Computed values

With DFT-PBEsol, we obtain for NaLaTiSnO6 in P4/mmm (2 + 2 superlattice) a calculated band gap of 1.91 eV.
Calculations on In3GaTe2SeS in P3m1, trigonal (SL with (m, n) = (1, 1)) with MACE-MPA-0+D3(BJ) (machine-learned potential) yield a shear modulus (Hill average) of 11.45 GPa, a Young's modulus (Hill average) of 29.78 GPa, an elastic constant C11 of 51.68 GPa, an elastic constant C12 of 17.66 GPa, an elastic constant C13 of 11.92 GPa and an elastic constant C33 of 40.10 GPa.
Calculations on L10 PdPt (SL with (m, n) = (1, 1)) with revPBE yield a volume of 15.6 Å³ per atom.
With DFT-PBE, we obtain for Ru4Ir2CoNi intermetallic in Pmmn, orthorhombic (SL with (m, n) = (2, 2)) a volume of 13.2 Å³ per atom.